With r2SCAN+rVV10, we obtain for gadolinium diiodide (GdI2) (P6_3/mmc) a net magnetic moment μ of 0.00 Bohr magnetons per atom. When it is measured, the saturation moment per atom is 2.44 μB (bulk).
With r²SCAN, we obtain for ScNbZn4 (F-43m) a net magnetic moment μ of 0.45 Bohr magnetons per atom.
With r²SCAN, we obtain for Cu2ZrF8 (I222) a net magnetic moment μ of 0.00 Bohr magnetons per atom.
With r²SCAN, we obtain for ZrTiPt (Amm2) a net magnetic moment μ of 0.00 Bohr magnetons per atom.
Calculations on Tl2Ni(SeO3)2 (C2/m) with r2SCAN+U+rVV10 yield a net magnetic moment μ of 0.00 Bohr magnetons per atom.
Calculations on Ni8Pt2Si (C2/m) with r²SCAN yield a net magnetic moment μ of 0.42 Bohr magnetons per atom.
With r2SCAN+U, we obtain for CoPdF6 (R-3) a net magnetic moment μ of 0.38 Bohr magnetons per atom.
With r²SCAN, we obtain for KCrP2S7 (C2) a net magnetic moment μ of 0.00 Bohr magnetons per atom.